Calculated properties

Ta$_{2}$NbCr$_{5}$N$_{4}$ (P4mm), neutral Cr-site vacancy ($\mathrm{V_{Cr}}$) (site 3 of 5), 48-atom simulation cell, with respect to the elemental phases by optPBE-vdW (remark: doubtful: it includes the strain energy of another functional's geometry) -> defect formation energy 2.68 eV
Sc$_{4}$VRu$_{5}$ (P4/mmm), neutral Ru-site vacancy ($\mathrm{v_{Ru}}$) (site 1 of 3), 40-atom simulation cell, with respect to the elemental phases by PET-OMat-S (machine-learned potential) -> defect formation energy 0.85 eV
ZrTi$_{4}$Ir (C2/m), (010) facet, 6.7 Å thick film by r2SCAN+SOC (remark: doubtful: it includes the strain energy of another functional's geometry) -> surface energy 1.98 J/m2
MoSTe (Pnma), Sb replacing S ($\mathrm{Sb_{S}}$), site fraction 1/8 by PET-OMat-S+D3(BJ) (machine-learned potential) -> substitution energy 2.04 eV
Ta5Pt (Cmmm), (010) surface, 6.7 Å film by r2SCAN+D3(BJ)-ATM -> surface energy 3.35 J/m2
TaV$_{2}$W$_{3}$ (P4/mmm), Nb replacing W ($\mathrm{Nb_{W}}$) (next to 8 V and 6 W), site fraction 1/12 by r²SCAN -> density of states within about 0.4 eV of the Fermi level 0.871 states/eV per atom
MgCdZnS$_{3}$ (Cm), neutral interstitial H atom ($\mathrm{H_{i}}$), supercell of 36 atoms by HSE06 -> calculated widest gap near the Fermi level 1.806 eV, calculated gap between filled and empty levels 0.858 eV, net spin moment of the cell 1 μB, largest spin moment on one atom 0.163 μB
TiMo$_{7}$ (R$\bar{3}$m), neutral Ti-site vacancy ($\mathrm{V_{Ti}}$), supercell of 32 atoms by HSE06 -> density of states within about 0.4 eV of the Fermi level 0.515 states/eV per atom
chalcopyrite ZnSiP$_{2}$, Hf replacing Zn ($\mathrm{Hf_{Zn}}$), site fraction 1/8 by PBEsol+SOC (remark: doubtful) -> net spin moment of the cell 0.294 μB, largest spin moment on one atom 0.101 μB, largest orbital moment on one atom, in size 0.025 μB
In2AlF6 (C2/m), (010) surface, 14.5 Å film by HSE06 -> calculated band gap 0.00 eV
FeCo (Pmma) by PBEsol -> lattice constant a 3.902 Å, lattice constant b 2.426 Å, lattice constant c 4.246 Å, density 9.486 g/cm³, mean distance to the nearest neighbour 2.400 Å, mean distance from Fe to its 12 nearest neighbours 2.422 Å; vs observed: FeCo (phase not stated): density 8.3 g/cm³ (Permendur, nominal 50% Co)
AgCu$_{8}$ (R$\bar{3}$) by SG4 -> density of states within about 0.2 eV of the Fermi level 0.303 states/eV per atom
Ta4NbW (P4/mmm), (110) surface, 6.9 Å film by LDA (remark: doubtful: it includes the strain energy of another functional's geometry) -> surface energy 2.81 J/m2
MnGa$_{3}$ (P4$_{2}$/mnm) by MACE-MPA-0 (machine-learned potential) -> bulk modulus 85 GPa
Hf$_{2}$PtSe$_{4}$Te$_{2}$, Bi replacing Te ($\mathrm{Bi_{Te}}$) (next to 2 Hf and 1 Pt) in a sheet, site fraction 1/10 by PBEsol (remark: doubtful) -> work function 4.59 eV
Ti$_{8}$N$_{3}$O$_{2}$ (C2/m), (110) facet, 10.1 Å thick film by PBEsol -> surface energy 2.23 J/m2
Hg8STe7 (Fmm2), neutral Hg interstitial, 32-atom cell, from the pure elements by HSE06 (remark: doubtful: it includes the strain energy of another functional's geometry) -> defect formation energy 1.54 eV
Ba$_{2}$CdH$_{6}$ (I4/mmm), neutral H-site vacancy ($\mathrm{V_{H}}$) (2-fold site), supercell of 36 atoms by PBEsol+D3(BJ) (remark: doubtful) -> net spin moment of the cell 0.000 μB, largest spin moment on one atom 0.000 μB
Ti$_{2}$Ru$_{5}$Al$_{3}$ (P2/m), (110) facet, 8.3 Å thick film by HSE06 -> density of states within about 0.2 eV of the Fermi level 0.268 states/eV per atom
perovskite LaInO$_{3}$, P replacing O ($\mathrm{P_{O}}$) (4-fold site), site fraction 1/24 by HSE06 -> lattice constant a 5.942 Å, lattice constant b 8.447 Å, lattice constant c 5.770 Å, mean distance from the doped site to its 4 nearest neighbours 2.637 Å, change in volume per atom 3.462 %
BiIn$_{2}$SbTe$_{6}$ (Pm) by MACE-MPA-0 (machine-learned potential) (remark: doubtful: it includes the strain energy of another functional's geometry) -> energy of formation -0.25 eV/atom
GdCd$_{2}$ (P6/mmm) by SevenNet-0 (machine-learned potential) -> volume 25.2 Å³/atom
MgZn$_{2}$S$_{2}$Te (Imm2) by PBEsol -> volume 23.1 Å³/atom
Ca$_{2}$MgAu$_{4}$Ga$_{3}$ (P$\bar{4}$m2), neutral Au-on-Ga antisite ($\mathrm{Au_{Ga}}$) (4-fold site), 30-atom simulation cell, with respect to the elemental phases by r2SCAN+SOC (remark: doubtful: it includes the strain energy of another functional's geometry) -> defect formation energy 0.15 eV
LiIrBi$_{2}$O$_{6}$ (R3), Te replacing Bi ($\mathrm{Te_{Bi}}$) (site 1 of 2), site fraction 1/8 by r²SCAN -> density of states within about 0.4 eV of the Fermi level 0.427 states/eV per atom
Hf$_{2}$NbC$_{3}$ (P$\bar{3}$m1), Zr replacing Nb ($\mathrm{Zr_{Nb}}$), site fraction 1/4 by MACE-MPA-0 (machine-learned potential) -> substitution energy -0.52 eV
Mn$_{3}$Ni (I4/mmm) by PET-OMat-S (machine-learned potential) -> volume 11.4 Å³/atom
LiMgBN$_{2}$ (I$\bar{4}$m2), neutral Mg-site vacancy ($\mathrm{V_{Mg}}$), 45-atom simulation cell, with respect to the elemental phases by SevenNet-l3i5 (machine-learned potential) -> defect formation energy 4.99 eV
ZrSe$_{2}$Cl$_{2}$, F replacing Cl ($\mathrm{F_{Cl}}$) in a sheet, 25% F doping by r²SCAN -> calculated widest gap near the Fermi level 1.804 eV, calculated gap between filled and empty levels 1.804 eV
ordered Mg$_{0.4}$Cd$_{0.6}$Se$_{0.2}$Te$_{0.8}$ (R3m), (11$\bar{2}$0) facet, 4.5 Å thick film by HSE06 -> calculated band gap 3.06 eV
Ca$_{2}$MgAg$_{3}$ (P$\bar{3}$m1), (10$\bar{1}$0) facet, 4.3 Å thick film by BEEF-vdW (remark: doubtful: it includes the strain energy of another functional's geometry) -> surface energy 0.70 J/m2
Lu$_{4}$PdAuCu$_{2}$ (Pm) by vdW-DF-C09 (remark: doubtful: it includes the strain energy of another functional's geometry) -> energy of formation -0.58 eV/atom